At the DFT-r2SCAN level, a thin (100)-oriented layer of barium nickel oxide (BaNiO2) (about 14 Å thick) shows a calculated smallest direct gap of 0.243 eV. At the DFT-PBEsol level, the (110) surface of HfNH (space group F-43m) (10.4 Å film) shows a calculated smallest direct gap of 1.819 eV. At the DFT-HSE06 level, the (010) surface plane of barium vanadium oxide (BaV2O6) (space group #12) (7.5 Å film) shows a calculated smallest direct gap of 4.605 eV. According to DFT-HSE06, the (010) surface of Cs2TlAs (space group P21/m) (9.9 Å film) has a calculated smallest direct gap of 0.984 eV. At the GW (G0W0@r²SCAN) level, the (11-20) surface of Ge2SeTe (space group R3m) (6.1 Å film) shows a calculated smallest direct gap of 1.756 eV. At the HISS level, ordered Mg0.2Cd0.8Se(100) (space group #82) (9.6 Å film) shows a calculated smallest direct gap of 2.036 eV. At the r²SCAN+D4 level, B5N4P(100) (space group #82) (9.0 Å film) shows a calculated smallest direct gap of 1.902 eV. At the DFT-r2SCAN level, ordered K0.6Na0.4I(010) (space group #71) (13.7 Å film) shows a calculated smallest direct gap of 4.563 eV. At the DFT (LDA) level, yttrium silver sulfide (YAgS2) (space group #10) shows a calculated smallest direct gap of 1.709 eV. At the DFT-HSE06 level, the (110) surface of MgCdSSe (space group Pmn21) (10.8 Å film) shows a calculated smallest direct gap of 2.948 eV. According to DFT (LDA), Tl2CO3(001) (space group #12) (12.8 Å film) has a calculated smallest direct gap of 2.839 eV. According to DFT-r2SCAN, the (010) surface of ZnTiN2 (space group Pna21) (6.5 Å film) has a calculated smallest direct gap of 2.337 eV. According to HSE12, a 2D form of Hf3S5Te (space group #157) (2 layers) has a calculated smallest direct gap of 2.373 eV. At the sX-LDA level, cadmium telluride (CdTe) (space group #62) shows a calculated smallest direct gap of 1.338 eV. Measurements on CdTe (β, F-43m) find a band gap of 1.44 eV (300 K). According to DFT-HSE06, CdHg4Se2Te3(11-20) (space group #160) (4.5 Å film) has a calculated smallest direct gap of 2.011 eV. According to DFT-HSE06, In2Ga3AsSb4(11-20) (space group #160) (6.6 Å film) has a calculated smallest direct gap of 0.973 eV. At the DFT-HSE06 level, intermetallic SrCuBi(11-20) (space group #187) (13.6 Å film) (remark: doubtful) shows a calculated smallest direct gap of 0.323 eV. According to HSE12, a thin (10-11)-oriented layer of strontium oxide (SrO) (about 15 Å thick, with Se for the outermost O) has a calculated smallest direct gap of 2.005 eV. According to DFT-PBEsol, the (010) surface plane of thallium cadmium antimonide (TlCdSb) (space group #62) (9.9 Å film) has a calculated smallest direct gap of 0.421 eV. According to HSEsol, Cd3Zn2S2Se3 (space group R3m) has a calculated smallest direct gap of 1.464 eV and a hole mass (harmonic mean over directions) of 0.366 m_e. At the HISS level, Cs2SbOF5(100) (space group #107) (6.3 Å film) shows a calculated smallest direct gap of 6.185 eV. According to DFT-r2SCAN, the (100) surface plane of cesium gallium selenide (CsGaSe2) (space group #15) (10.5 Å film) has a calculated smallest direct gap of 2.528 eV. According to HISS, a thin (010)-oriented layer of strontium tungsten oxide (SrWO4) (about 12 Å thick (on the ordered crystal's own axes), with S for the outermost O) has a calculated smallest direct gap of 3.285 eV. According to DFT-HSE06, the (11-20) surface of Li2SrSe2 (space group P-3m1) (10.7 Å film) has a calculated smallest direct gap of 3.539 eV.